{"compound": "tetragonal Pr-Pd-Ga compound Pr₂PdGa₇", "space_group": "P4̄m2", "method": "PBEsol", "ω_p,min over all directions [eV]": 2.89, "maximum plasma frequency over all directions [eV]": 3.94, "a-axis plasma frequency [eV]": 3.94, "plasma frequency along the b axis [eV]": 3.94, "plasma frequency for light polarized along c [eV]": 2.89, "root mean square Fermi velocity [10⁵ m/s]": 5.38}
{"compound": "AlCrW2O8", "space_group": "P2/c", "method": "r2SCAN+U", "incompressibility [GPa]": 231}
{"compound": "orthorhombic rubidium difluoroiodate (RbIO₂F₂)", "space_group": "Pca2₁", "system": "(102) facet", "method": "r2SCAN+rVV10", "γ_surf [J m-2]": 0.36}
{"compound": "cubic Ba₄Ta₆O₁₉ (barium tantalum oxide)", "space_group": "I23", "method": "HSE06", "calculated direct band gap [eV]": 3.31}
{"compound": "Na2HgO2", "space_group": "I4/mmm", "method": "r2SCAN with spin-orbit coupling", "Rashba-like share of the spin pattern at the bottom of the conduction band (r2SCAN meta-GGA) [%]": 0.00, "valence-band-edge valley splitting calculated with r²SCAN [meV]": 0.000}
{"compound": "BaSrLuBiO6", "space_group": "Pc", "method": "HSE06", "calculated bandgap [eV]": 3.43}
{"compound": "monoclinic Sc₂InS₄ (scandium indium sulfide)", "space_group": "C2/m", "method": "r2SCAN", "magnetization M [μB/atom]": 0.00}
{"compound": "orthorhombic Ca₅TaN₅ (calcium tantalum nitride)", "space_group": "Pbcm", "method": "HSE06", "calculated direct band gap [eV]": 2.58}
{"compound": "cubic Th-Mg-Al compound ThMg₁₆Al₁₂", "space_group": "I4̄3m", "method": "r2SCAN", "atomic volume [Å³ per atom]": 20.0}
{"compound": "tetragonal CdSnSb₂ (cadmium tin antimonide)", "space_group": "I4̄2d", "system": "temperature: 300", "method": "Boltzmann equation in PET-MAD, on a structure that the potential relaxed and DFT didn't", "coherence (tunnelling) conductivity normalised to total κ_L at 300 K (BTE, MLIP force constants) [%]": 1.82, "4ph share of the total scattering rate of heat-carrying phonons at 300 K (phonon BTE with an ML potential) [%]": 15.3, "phonon MFP at 50% of cumulative κ_L at 300 K from the Boltzmann transport equation with an MLIP [nm]": 221.2, "κ_ph(300 K) along a from Boltzmann transport with a machine-learned force field [W/mK]": 7.15, "MLIP-based phonon thermal conductivity in the b direction at 300 K from Boltzmann transport theory [W/mK]": 7.15, "κ_L along c at 300 K (MLIP-BTE) [W/mK]": 7.46}
{"compound": "SrPt2", "space_group": "Fd-3m", "system": "(111) surface", "method": "r2SCAN+rVV10", "γ_surf [J m-2]": 1.42}
{"compound": "MgAlCrS4", "space_group": "Pnma", "system": "temperature: 300", "method": "r2SCAN+rVV10", "four-phonon scattering fraction for heat-carrying modes at 300 K from the Boltzmann transport equation with r2SCAN [%]": 4.4, "Λ at κ_cum/κ_L = 0.5 (r2SCAN phonon BTE, 300 K) [nm]": 57.0}